Calculations on the Zn_Ga defect (site 1 of 2) in ordered Ga0.4Al0.6As0.8Sb0.2 [No. 8] (1 in 6) with PBE (remark: doubtful) yield a ΔE_sub of 0.51 eV. With LDA, we obtain for the Nb_W defect in ordered W0.5Mo0.5S2 [No. 187] (1 in 4) (remark: doubtful: it includes the strain energy of another functional's geometry) a ΔE_sub of -0.77 eV. With SCAN, we obtain for Ge substituting for Ga in In2GaSb3 [Cm] (1 in 5) (remark: doubtful: it includes the strain energy of another functional's geometry) a ΔE_sub of 0.78 eV. With LDA, we obtain for Al substituting for Si (site 3 of 3) in MoSi3C4 [P3m1] (1 in 12) (remark: doubtful: it includes the strain energy of another functional's geometry) a ΔE_sub of 1.09 eV. With PBE, we obtain for Si substituting for Al in GaAlO3 [R3c] (1 in 8) (remark: doubtful: it includes the strain energy of another functional's geometry) a ΔE_sub of 3.32 eV. Calculations on the Fe_Cu defect in copper chromium selenide (CuCr2Se4) [No. 141] (1 in 4) with SevenNet-l3i5 (machine-learned potential) yield a ΔE_sub of 0.41 eV. With PBEsol, we obtain for the Zn_Ag defect in silver indium sulfide (AgInS2) [No. 43] (under -1% of biaxial strain in the (110) plane, 1 in 8) a ΔE_sub of -0.29 eV. With PET-MAD-S 1.6 (machine-learned potential), we obtain for vanadium on the Ta site in α-Ta2C (1 in 18) a ΔE_sub of 0.42 eV. With PET-OMat-S (machine-learned potential), we obtain for the As_Se defect in B1 CaSe (1 in 16) a ΔE_sub of 2.51 eV. With MACE-MPA-0 (machine-learned potential), we obtain for C substituting for N (next to 1 Ge and 2 Si) in GeSi5N8 [I-4] (1 in 16) a ΔE_sub of 2.34 eV. With PBEsol, we obtain for vanadium on the Ta site in intermetallic TaFe2 [No. 227] (1 in 8) (remark: doubtful) a ΔE_sub of 0.48 eV. With PBEsol, we obtain for the In_Ge defect in Ge [No. 164] (1 in 36) a ΔE_sub of 0.57 eV. Calculations on the Ga_Sn defect in ordered Sn0.25Si0.75C [No. 215] (1 in 8) with PBE+D3(BJ) (remark: doubtful: it includes the strain energy of another functional's geometry) yield a ΔE_sub of -0.31 eV. Calculations on Ga substituting for Si in Pt4GeSi [C2/m] (1 in 4) with PET-OMAD-S (machine-learned potential) yield a ΔE_sub of 0.69 eV. Calculations on the Ti_Nb defect in ordered Ta0.6Nb0.4C [No. 166] (1 in 8) with PBE yield a ΔE_sub of -0.84 eV. Calculations on Zr substituting for Hf in FeB-type HfSi [Pnma] (1 in 16) with r2SCAN+D3(BJ)-ATM (remark: doubtful: it includes the strain energy of another functional's geometry) yield a ΔE_sub of -0.25 eV. With PBEsol, we obtain for the Zn_Si defect in Mo5B2Si [No. 69] (1 in 4) a ΔE_sub of 1.67 eV. Calculations on the P_Se defect (next to 3 Mo) in ordered W0.75Mo0.25SSe [No. 187] (1 in 12) with PET-OMAD-S (machine-learned potential) (remark: doubtful: it includes the strain energy of another functional's geometry) yield a ΔE_sub of 0.99 eV. Calculations on Zn substituting for Al (site 2 of 2) in defect chalcopyrite CdAl2Te4 [I-4] (1 in 10) with PBE yield a ΔE_sub of 1.01 eV. With r2SCAN, we obtain for the Ga_Si defect (site 2 of 3) in NbSi3C4 [No. 156] (1 in 12) a ΔE_sub of 1.19 eV. Calculations on the Se_Sb defect in strontium hafnium antimonide (SrHfSb2) [No. 166] (1 in 14) with SevenNet-0 (machine-learned potential) yield a ΔE_sub of -1.51 eV. With PBE, we obtain for the As_Te defect (next to 3 W) in ordered W0.5Mo0.5Te2 [No. 187] (1 in 16) (remark: doubtful: it includes the strain energy of another functional's geometry) a ΔE_sub of 0.63 eV. Calculations on the As_Ge defect (next to 1 Si and 3 Sn) in Sn2SiGe3 [No. 156] (1 in 12) with r2SCAN+SOC (remark: doubtful: it includes the strain energy of another functional's geometry) yield a ΔE_sub of 0.20 eV. With PET-MAD-S 1.6 (machine-learned potential), we obtain for the Se_Te defect (3-fold site) in SnSb2S2Te2 [No. 160] (1 in 8) (remark: doubtful: it includes the strain energy of another functional's geometry) a ΔE_sub of -0.09 eV. Calculations on the Ti_Zr defect in ordered Hf0.75Zr0.25O2 [No. 115] (1 in 4) with revPBE (remark: doubtful: it includes the strain energy of another functional's geometry) yield a ΔE_sub of 1.29 eV. With vdW-DF-cx, we obtain for the W_Ta defect in aluminum tantalum oxide (AlTaO4) [No. 65] (1 in 4) (remark: doubtful: it includes the strain energy of another functional's geometry) a ΔE_sub of 2.93 eV. With r2SCAN+rVV10, we obtain for the F_O defect (next to 2 Mg) in MgSn4GeO6 [No. 25] (1 in 12) a ΔE_sub of -0.58 eV. Calculations on the Br_S defect in ordered GaSe0.75S0.25 [No. 156] (1 in 4) with PBE+D3(BJ) yield a ΔE_sub of 1.03 eV. With r2SCAN+rVV10, we obtain for the As_S defect in ordered CdS0.5Se0.5 [No. 129] (1 in 8) a ΔE_sub of 2.33 eV. With PET-MAD-S 1.6 (machine-learned potential), we obtain for Pb substituting for Ga (2-fold site) in PdGa5 [I4/mcm] (1 in 20) a ΔE_sub of 1.30 eV. With LDA, we obtain for the Pb_Al defect in ordered Ga0.5Al0.5As0.5Sb0.5 [No. 160] (1 in 7) (remark: doubtful: it includes the strain energy of another functional's geometry) a ΔE_sub of 1.41 eV. Calculations on the Sb_Ge defect (site 3 of 3) in ordered Ge0.375Si0.625 [No. 160] (1 in 12) with PW91 (remark: doubtful: it includes the strain energy of another functional's geometry) yield a ΔE_sub of 1.00 eV.